Compound  Symmetry  Method  Result
Ti$_2$Sn$_3$O$_{10}$  Cmm2  HSE06  birefringence at 193 nm from the HSE06 band structure 0.086; n(193 nm, HSE06) 2.05
Sc$_4$BiS$_2$  Cmcm  r2SCAN  volume per atom 20.9 Å³ per atom
Ba$_3$Cu$_4$Sb$_4$  C2/m  r2SCAN  computed band gap 0.00 eV
Pd$_4$Au  Immm  r2SCAN  computed band gap 0.00 eV